DFT results

Within r²SCAN+rVV10, AlZn<sub>7</sub>Sm<sub>16</sub>Sb<sub>32</sub> (I-42m) is found to have a formation energy per atom of -0.86 eV per atom.
Within HSE06+D3, TiSe15O32 (Cm) is found to have a formation energy per atom of -0.79 eV per atom.
Ni<sub>13</sub>Co<sub>2</sub> (P-1) was studied in r2SCAN, where its formation energy per atom equals 0.00 eV per atom.
CaTb2Zn3 (P4/mmm) was studied in r²SCAN+rVV10, where its formation energy per atom equals -0.34 eV per atom.
ordered Mg<sub>0.5</sub>Hg<sub>0.25</sub>Cd<sub>0.0625</sub>Zn<sub>0.1875</sub>S (I-4m2) was studied in r²SCANh, where its formation energy per atom equals -1.14 eV per atom.
Within r²SCAN+rVV10, CuLi<sub>2</sub>P (P6<sub>3</sub>/mmc) is found to have a formation energy per atom of -0.62 eV per atom.
Within r²SCAN+rVV10, Pt<sub>2</sub>LaGe<sub>2</sub> (P4/nmm) is found to have a formation energy per atom of -1.03 eV per atom.
cubic SrF2 (Fm-3m) (no spin) was studied in r2SCAN, where its formation energy per atom equals -4.25 eV per atom. As measured, SrF2 (Fm-3m) has a formation enthalpy of -1215 kJ/mol, or -4.198 eV/atom (298 K).
Within optB86b-vdW, HfNI (R-3m) is found to have a formation energy per atom of -1.51 eV per atom.
In<sub>2</sub>Mg<sub>7</sub> (C2/m) was studied in r2SCAN, where its formation energy per atom equals -0.08 eV per atom.
IrBa<sub>6</sub>O<sub>2</sub> (C2/c) was studied in r²SCAN+rVV10, where its formation energy per atom equals -1.28 eV per atom.
SnCu<sub>3</sub> (Cmcm) was studied in r2SCAN, where its formation energy per atom equals 0.03 eV per atom. In experiments on SnCu3 (ε), the formation enthalpy is -33 kJ/mol (298 K).
ordered CdSnSb<sub>1.5</sub>P<sub>0.5</sub> (C2) was studied in r²SCAN+rVV10, where its formation energy per atom equals -0.06 eV per atom.
Within r2SCAN, Hf<sub>4</sub>LiN<sub>5</sub> (I4/m) is found to have a formation energy per atom of -1.85 eV per atom.
Within r2SCAN, Cr<sub>3</sub>Sr<sub>4</sub>O<sub>9</sub> (P3) is found to have a formation energy per atom of -2.76 eV per atom.
NbZr<sub>3</sub>C<sub>4</sub> (R-3m) was studied in r²SCAN+rVV10, where its formation energy per atom equals -0.95 eV per atom.
Within r²SCAN+D4, Bi3S4 (R-3m) is found to have a formation energy per atom of -0.32 eV per atom.
Ba4Cu (Cmce) (no spin) was studied in r2SCAN, where its formation energy per atom equals 0.04 eV per atom.
Within HSE06, Zr<sub>8</sub>Mo<sub>4</sub>SbO<sub>48</sub>P<sub>7</sub> (P1) is found to have a formation energy per atom of -2.69 eV per atom.
Rh<sub>3</sub>Fe<sub>4</sub>Zn<sub>4</sub>SiO<sub>16</sub> (P-1) was studied in HSE06, where its formation energy per atom equals -1.60 eV per atom.
Within r2SCAN, Co<sub>3</sub>Mn<sub>2</sub>Si (Cmmm) is found to have a formation energy per atom of -0.33 eV per atom.
Within r²SCAN+rVV10, Pb<sub>4</sub>KSe<sub>5</sub> (C2/m) is found to have a formation energy per atom of -0.73 eV per atom.
Within r2SCAN, In<sub>2</sub>GeSe (I-42d) is found to have a formation energy per atom of -0.34 eV per atom.
ordered Ge<sub>0.25</sub>Si<sub>0.75</sub>O<sub>2</sub> (P3<sub>2</sub>21) was studied in r2SCAN, where its formation energy per atom equals -2.70 eV per atom.
Within r²SCAN+U, double perovskite WMgBa<sub>2</sub>O<sub>6</sub> is found to have a formation energy per atom of -3.00 eV per atom.
MnZr8Ge7O32 (C2) was studied in HSE06, where its formation energy per atom equals -2.63 eV per atom.
KHC<sub>5</sub>O<sub>4</sub>S<sub>2</sub> (P2<sub>1</sub>/c) was studied in r2SCAN, where its formation energy per atom equals -0.72 eV per atom.
Within r2SCAN, cubic pyrochlore Y<sub>2</sub>Ge<sub>2</sub>O<sub>7</sub> is found to have a formation energy per atom of -2.85 eV per atom.
Within r2SCAN, MgZnSn2O6 (R3) is found to have a formation energy per atom of -2.03 eV per atom.
BaAl2O4 (P6322) was studied in r²SCAN0, where its formation energy per atom equals -3.38 eV per atom. Measurements on BaAl2O4 (P63) find a formation enthalpy of -2326 kJ/mol, or -3.444 eV/atom.
FeCuSr<sub>2</sub>O<sub>3</sub>S (P4/nmm) was studied in r2SCAN, where its formation energy per atom equals -2.11 eV per atom.
Within r²SCAN+rVV10, monoclinic YO<sub>2</sub>H is found to have a formation energy per atom of -2.92 eV per atom.